DFT results

Calculations on Sc substituting for Nb (site 4 of 4) in Nb15Rh (space group Pm-3m) (1 in 30) with DFT (PBEsol) yield a density of states within about 0.4 eV of the Fermi level of 1.144 states/eV per atom. Calculations on a Bi<sub>Co</sub> center in FeSi-type CoSi (1 in 16) with SevenNet-0 (machine-learned potential) yield a substitution energy of 6.01 eV. With DFT (PBEsol), we obtain for an Al<sub>Ni</sub> center (site 2 of 3) in Fe3 Ni5 Pt2 (space group P4/mmm, tetragonal) (5% Al) a lattice constant a of 2.585 Å, a lattice constant c of 17.67 Å, a mean distance from the doped site to its 12 nearest neighbours of 2.586 Å and a change in volume per atom of 0.559 %. With rVV10, we obtain for Ni1 S6 Ta2 (space group C2/m, monoclinic) (remark: without LO-TO splitting) a highest zone-center phonon of 382 cm⁻¹.